Within r²SCAN on HSE06 geometries, N substituting for O (N_O) in anatase (titanium dioxide) (charge +2, spin 1/2, about Cs symmetry, nucleus: Ti with 5 O at 1.84 to 2.09 Å and 1 N at 1.97 Å, 1.97 Å from the atom with the most spin) (remark: this charge is never the stable one) is found to have a quadrupole coupling eQVzz/h of ⁴⁷Ti of 31.5 MHz and a net spin on the atom (in its Voronoi cell) of -0.023 electrons.